Formula; Symmetry; System; Method; (0/-) thermodynamic transition level above the valence band edge [eV]; (0/-) thermodynamic transition level below the conduction band edge [eV]
ordered Hf0.5Zr0.5O2; Pc; yttrium substitutional on zirconium, ordered alloy; HSE06; 0.58; 5.00